Simulation summary

Q: What does vdW-DF give for Ca5B3O9F [Cm] (+4.5% shear strain between [100] and [010])?
A: The CBM effective mass is 0.61 mₑ.

Q: What does PBEsol give for Mg₆Te₅Se [C2/m, no. 12] (uniaxial strain ε = -1.2% along [010]) (remark: doubtful)?
A: The CBM effective mass is 0.22 mₑ.

Task: estimate the HSE06+D3(BJ) result for C₁₄H₁₆N₂Se₆ [P1̄, no. 2] (at 4 GPa).
Answer: CBM effective mass 1.35 mₑ

Task: estimate the r2SCAN result for Ba₃ZrTi₂O₉ [Pmm2, no. 25] (+1% (010) biaxial strain).
Answer: CBM effective mass 0.83 mₑ

Task: estimate the GLLB-SC result for Si₂CN₄ [Aea2, no. 41] (-1.5% (010) biaxial strain).
Answer: CBM effective mass 1.25 mₑ

Task: estimate the LDA result for α-N [Pa3̄, no. 205].
Answer: CBM effective mass 1.26 mₑ

Task: estimate the PBEsol result for LiLa2O3H [Immm] (+3% shear strain between [100] and [010]).
Answer: CBM effective mass 0.62 mₑ

Task: estimate the r2SCAN result for ordered CuBS₁.₅Se₀.₅ [C2, no. 5] (ordered, space group C2, 42% unlike pairs).
Answer: CBM effective mass 0.44 mₑ